{"compound": "cubic ordered InSb0.25P0.75", "space_group": "#215", "system": "V_{In} (q = 0) center, 32-atom cell, chemical potentials of the pure elements", "method": "r²SCAN+rVV10", "remark": "doubtful: it includes the strain energy of another functional's geometry", "ΔE_f [eV]": 3.22}
{"compound": "2H epsilon-GaSe", "system": "V_{Ga} (q = 0) center (site 1 of 2), 32-atom supercell at -0.75% equibiaxial strain parallel to (0001), Se-rich growth conditions", "method": "PET-OMat-S+D3(BJ) (machine-learned potential)", "ΔE_f [eV]": 1.40}
{"compound": "trigonal ordered AlAs0.5Sb0.5", "space_group": "#156", "system": "V_{Sb} (q = 0) center, 36-atom cell, chemical potentials of the pure elements", "method": "DFT (PBE)", "remark": "doubtful: it includes the strain energy of another functional's geometry", "ΔE_f [eV]": 2.36}
{"compound": "LaY3P4", "space_group": "I4/mmm", "system": "neutral Y vacancy (site 2 of 2), 32-atom cell, from the pure elements", "method": "vdW-DF-C09", "remark": "doubtful: it includes the strain energy of another functional's geometry", "ΔE_f [eV]": 7.49}
{"compound": "monoclinic Ga5AlP3As3", "space_group": "#6", "system": "V_{P} (q = 0) center (site 1 of 3), 24-atom cell, chemical potentials of the pure elements", "method": "DFT (PBEsol)", "ΔE_f [eV]": 3.01}
{"compound": "trigonal GeBiSb3Te7", "space_group": "#156", "system": "V_{Sb} (q = 0) center (site 2 of 3), 36-atom cell, chemical potentials of the pure elements", "method": "rev-vdW-DF2", "ΔE_f [eV]": 1.68}
{"compound": "MgZn5O6", "space_group": "P3m1", "system": "neutral Zn vacancy (site 5 of 5), 36-atom cell, from the pure elements", "method": "DFT (PBEsol)", "ΔE_f [eV]": 5.60}
{"compound": "tetragonal ordered MgTe0.5S0.5", "space_group": "#115", "system": "F_{i} (q = 0) center, 32-atom cell, chemical potentials of the pure elements", "method": "PET-MAD-S 1.6 (machine-learned potential)", "ΔE_f [eV]": -4.55}
{"compound": "orthorhombic CoAuSi2", "space_group": "#31", "system": "Si_{Au} (q = 0) center, 32-atom cell, chemical potentials of the pure elements", "method": "PBE+rVV10L", "remark": "doubtful: it includes the strain energy of another functional's geometry", "ΔE_f [eV]": 0.39}
{"compound": "Hf3ZrO8", "space_group": "P-4m2", "system": "neutral Zr vacancy, 48-atom cell, from the pure elements", "method": "MACE-MPA-0 (machine-learned potential)", "ΔE_f [eV]": 15.56}
{"compound": "rhombohedral MoRh", "space_group": "#166", "system": "Rh_{Mo} (q = 0) center, -1% biaxial strain in the (0001) plane (cubic {111}), 32-atom supercell, Mo-rich conditions", "method": "PBEsol+D3(BJ)-ATM", "ΔE_f [eV]": -0.37}
{"compound": "BiRuO3", "space_group": "R3c", "system": "neutral Ru-on-Bi antisite, 30-atom cell, from the pure elements", "method": "DFT (PBE)", "remark": "doubtful: it includes the strain energy of another functional's geometry", "ΔE_f [eV]": 1.61}
{"compound": "rhombohedral ordered Ga0.5Al1.5O3", "space_group": "#146", "system": "V_{Ga} (q = 0) center, 40-atom cell, chemical potentials of the pure elements", "method": "revPBE", "remark": "doubtful: it includes the strain energy of another functional's geometry", "ΔE_f [eV]": 8.25}
{"compound": "WVS2Se2", "space_group": "P-6m2", "system": "neutral Se vacancy, 24-atom cell, from the pure elements", "method": "DFT (LDA)", "remark": "doubtful: it includes the strain energy of another functional's geometry", "ΔE_f [eV]": 2.98}
{"compound": "trigonal Cu2FeSSe2", "space_group": "#156", "system": "V_{Cu} (q = 0) center (next to 3 S), 36-atom cell, chemical potentials of the pure elements", "method": "PET-OMat-S (machine-learned potential)", "ΔE_f [eV]": 0.71}
{"compound": "K2PdCl4", "space_group": "P4/mmm", "system": "neutral K vacancy, 28-atom cell, from the pure elements", "method": "WC", "remark": "doubtful: it includes the strain energy of another functional's geometry", "ΔE_f [eV]": 4.85}